{"formula": "Ta4VTiHf2Ge4", "sg": "Amm2, No. 38", "xc": "DFT-HSE06", "formation enthalpy [eV per atom]": -0.50}
{"formula": "titanium zirconium molybdenum selenide (Ti2ZrMoSe8)", "sg": "C2/m, No. 12", "case": "two-dimensional crystal, thickness 1 layer", "xc": "rVV10", "formation enthalpy [eV per atom]": -0.82}
{"formula": "magnesium arsenide (MgAs4)", "sg": "P2_1/c, No. 14", "xc": "r2SCAN+rVV10", "remark": "doubtful: it includes the strain energy of another functional's geometry", "formation enthalpy [eV per atom]": -0.30, "expt.": "MgAs4 (P41212): formation enthalpy = -126 kJ/mol (298 K)"}
{"formula": "K2SiH6", "sg": "P-3m1", "xc": "DFT-HSE06", "formation enthalpy [eV per atom]": -0.18}